First-principles data

TASK on r2SCAN+rVV10 geometries run on tetragonal (P4mm) PbTiO3(001) sandwiched between RuO2-terminated SrRuO3(001) electrodes under short-circuit conditions, PbO-terminated, 17 cation planes, SrRuO3 cubic perovskite electrodes strained to the film, abrupt single domain, full Ca substitution in the top terminal plane, P toward the top interface (remark: the same calculation in HSE06 missed its lab check; sensitive to spin; a band edge is near the Fermi level in r2SCAN+rVV10, so carriers may spill into the film) finished: Φn (P pointing away from the interface) = 1.56 eV, electron Schottky barrier height with polarization pointing toward the interface = 0.08 eV, hole SBH at the interface on the tail side of the polarization vector = 0.91 eV, Φp (P pointing toward the interface) = 2.39 eV
RPBE on r2SCAN+rVV10 geometries run on MFM capacitor at V = 0 (film: Pca21 HfO2 (001), both electrodes: Mo (110)), 8 cation planes thick, bcc Mo strained to fit the film, abrupt single-domain model, polarization counted from cubic fluorite, with 1 O removed for each outermost cation at its top interface, polarized away from the top interface (remark: the same calculation in HSE06 missed its lab check) finished: Φn (P pointing away from the interface) = 1.52 eV, electron Schottky barrier height with polarization pointing toward the interface = 2.22 eV, hole SBH at the interface on the tail side of the polarization vector = 3.08 eV, Φp (P pointing toward the interface) = 2.38 eV
r2SCAN+rVV10 run on shorted capacitor of wurtzite Al0.67Sc0.33N (0001) on Ti-ended TiN(111) and under W(110), 8 cation planes thick, ordered alloy with zigzag chains of the rarer cation, rock-salt TiN and bcc W strained to fit the film, abrupt single-domain model, polarized away from the top interface (remark: the same calculation in HSE06 missed its lab check; the bottom electrode is strained by up to 5.6%) finished: Φn (P pointing away from the interface) = 1.04 eV, electron Schottky barrier height with polarization pointing toward the interface = 1.82 eV, hole SBH at the interface on the tail side of the polarization vector = 2.35 eV, Φp (P pointing toward the interface) = 1.58 eV
PBEsol on r2SCAN+rVV10 geometries run on a shorted capacitor of monoclinic (P21/c) ZrO2 (001) between Pt(110) electrodes, 8 cation planes thick, clamped to the polar phase's lattice, twofold axis a along the polar phase's long axis, fcc Pt strained to fit the film, abrupt single-domain model (remark: the same calculation in HSE06 missed its lab check; the electrode is strained by up to 5.3%; an electrode reconstructed) finished: mean electron SBH of the two contacts = 1.48 eV, p-type SBH (average of both contacts) = 2.17 eV
spin-polarized r2SCAN+rVV10 on geometries relaxed without spin run on short-circuited Pd(001)/PbZr0.5Ti0.5O3(001)/Pd(001) capacitor with a tetragonal P4mm film, 17 cation monolayers, terminated by (Zr,Ti)O2 planes, ordered alloy, strained fcc Pd fitted to the film, sharp single-domain model (remark: the same calculation in HSE06 missed its lab check; sensitive to spin) finished: Φn (P pointing away from the interface) = 1.84 eV, electron Schottky barrier height with polarization pointing toward the interface = 0.54 eV, hole SBH at the interface on the tail side of the polarization vector = 0.98 eV, Φp (P pointing toward the interface) = 2.28 eV
TASK on r2SCAN+rVV10 geometries run on a shorted capacitor of polar (Pca21) Hf0.5Zr0.5O2 (001) between Si-ended CoSi2(001) electrodes, 8 cation planes thick, ordered alloy, fluorite-type CoSi2 strained to fit the film, abrupt single-domain model, polarization counted from cubic fluorite, with 1/2 O removed and 1/2 N added for each outermost cation at its top interface, polarized toward the top interface (remark: the same calculation in HSE06 missed its lab check; the electrode is strained by up to 5.1%) finished: Φn (P pointing away from the interface) = 1.94 eV, electron Schottky barrier height with polarization pointing toward the interface = 2.43 eV, hole SBH at the interface on the tail side of the polarization vector = 3.38 eV, Φp (P pointing toward the interface) = 2.89 eV
r2SCAN+rVV10 run on VN(001)/P4mm-BaTiO3(001)/VN(001) capacitor under short-circuit boundary conditions, 16 cation planes thick, ending in TiO2 below and BaO above, rock-salt VN strained to fit the film, abrupt single-domain model, polarized toward the top interface (remark: the same calculation in HSE06 missed its lab check; carriers spilled into the film in r2SCAN+rVV10, so barriers and fields reflect a pinned band edge, not the interface) finished: Φn (P pointing away from the interface) = -0.15 eV, electron Schottky barrier height with polarization pointing toward the interface = -0.06 eV, hole SBH at the interface on the tail side of the polarization vector = 2.38 eV, Φp (P pointing toward the interface) = 2.29 eV
PBEsol on r2SCAN+rVV10 geometries run on a shorted capacitor of polar (Pca21) ZrO2 (001) between N-ended VN(111) electrodes, 8 cation planes thick, rock-salt VN strained to fit the film, abrupt single-domain model, polarization counted from cubic fluorite (remark: the same calculation in HSE06 missed its lab check; the electrode is strained by up to 5.0%; an electrode reconstructed) finished: electron Schottky barrier height with polarization pointing toward the interface = 2.48 eV, Φp (P pointing toward the interface) = 1.40 eV
HSE06 band edges on the r2SCAN+rVV10 line-up run on short-circuited CoAl/PbTiO3/CoAl (001) heterostructure with Co-terminated CoAl and with PbTiO3 in the tetragonal P4mm phase, 16 cation planes thick, TiO2 bottom and PbO top terminations, CoAl electrodes in the CsCl structure coherently strained to the film, atomically sharp monodomain model, downward polarization (away from the top interface) (remark: this method missed its lab check; sensitive to spin; carriers spilled into the film in r2SCAN+rVV10, so barriers and fields reflect a pinned band edge, not the interface) finished: Φn (P pointing away from the interface) = 1.05 eV, electron Schottky barrier height with polarization pointing toward the interface = 0.12 eV, hole SBH at the interface on the tail side of the polarization vector = 1.85 eV, Φp (P pointing toward the interface) = 2.78 eV
RPBE on r2SCAN+rVV10 geometries run on a shorted capacitor of polar (Pca21) HfO2 (001) between W(110) electrodes, 8 cation planes thick, bcc W strained to fit the film, abrupt single-domain model, polarization counted from cubic fluorite, with 1 O removed for each outermost cation at its top interface, polarized toward the top interface (remark: the same calculation in HSE06 missed its lab check) finished: Φn (P pointing away from the interface) = 1.51 eV, electron Schottky barrier height with polarization pointing toward the interface = 0.66 eV, hole SBH at the interface on the tail side of the polarization vector = 3.00 eV, Φp (P pointing toward the interface) = 3.85 eV
LDA on r2SCAN+rVV10 geometries run on shorted Hf0.5Zr0.5O2-based FeCAP (Pca21 phase, (111) orientation) with Ir(111) electrodes, 6 cation planes thick, ordered alloy, fcc Ir strained to fit the film, abrupt single-domain model, polarization counted from cubic fluorite, with 1/2 F added for each outermost cation at its top interface, polarized away from the top interface (remark: the same calculation in HSE06 missed its lab check) finished: Φn (P pointing away from the interface) = 1.98 eV, electron Schottky barrier height with polarization pointing toward the interface = 1.95 eV, hole SBH at the interface on the tail side of the polarization vector = 1.98 eV, Φp (P pointing toward the interface) = 2.01 eV
PBEsol on r2SCAN+rVV10 geometries run on a shorted capacitor of wurtzite Al0.67Sc0.33N (0001) between Pt(111) electrodes, 8 cation planes thick, ordered alloy with zigzag chains of the rarer cation, fcc Pt strained to fit the film, abrupt single-domain model, with 1 N removed and 1 O added for each outermost cation at its top interface, polarized toward the top interface (remark: the same calculation in HSE06 missed its lab check; a band edge is near the Fermi level in r2SCAN+rVV10, so carriers may spill into the film) finished: Φn (P pointing away from the interface) = 1.27 eV, electron Schottky barrier height with polarization pointing toward the interface = -0.22 eV, hole SBH at the interface on the tail side of the polarization vector = 1.07 eV, Φp (P pointing toward the interface) = 2.56 eV
HSE06 band edges on the r2SCAN+rVV10 line-up run on a shorted capacitor of wurtzite Al0.75Y0.25N (0001) between Mo(110) electrodes, 8 cation planes thick, ordered alloy with zigzag chains of the rarer cation, bcc Mo strained to fit the film, single domain (remark: this method missed its lab check; the electrode is strained by up to 5.1%; an interface reacted) finished: Φn (P pointing away from the interface) = 0.95 eV, electron Schottky barrier height with polarization pointing toward the interface = 1.69 eV, hole SBH at the interface on the tail side of the polarization vector = 3.09 eV, Φp (P pointing toward the interface) = 2.36 eV
TASK on r2SCAN+rVV10 geometries run on a shorted capacitor of wurtzite Al0.67Sc0.33N (0001) between Ru(0001) electrodes, 8 cation planes thick, ordered alloy with zigzag chains of the rarer cation, hcp Ru strained to fit the film, abrupt single-domain model, with 1/3 N added for each outermost cation at its top interface, polarized away from the top interface (remark: the same calculation in HSE06 missed its lab check) finished: Φn (P pointing away from the interface) = 2.48 eV, electron Schottky barrier height with polarization pointing toward the interface = 2.10 eV, hole SBH at the interface on the tail side of the polarization vector = 1.40 eV, Φp (P pointing toward the interface) = 1.78 eV
PBEsol on r2SCAN+rVV10 geometries run on shorted thin-film capacitor of wurtzite-structured Al0.67Sc0.33N(0001) with Ti-terminated TiN(111) as top and bottom electrodes, 8 cation planes thick, ordered alloy with zigzag chains of the rarer cation, rock-salt TiN strained to fit the film, abrupt single-domain model, with Sc in place of all the outermost cations at its top interface, polarized toward the top interface (remark: the same calculation in HSE06 missed its lab check; the electrode is strained by up to 5.6%) finished: Φn (P pointing away from the interface) = 0.40 eV, electron Schottky barrier height with polarization pointing toward the interface = 1.17 eV, hole SBH at the interface on the tail side of the polarization vector = 2.41 eV, Φp (P pointing toward the interface) = 1.64 eV
RPBE on r2SCAN+rVV10 geometries run on a shorted capacitor of polar (Pca21) Hf0.5Zr0.5O2 (001) between W(110) electrodes, 8 cation planes thick, ordered alloy, bcc W strained to fit the film, abrupt single-domain model, polarization counted from cubic fluorite, with Ti in place of all the outermost cations at its top interface, polarized toward the top interface (remark: the same calculation in HSE06 missed its lab check) finished: electron Schottky barrier height with polarization pointing toward the interface = 1.95 eV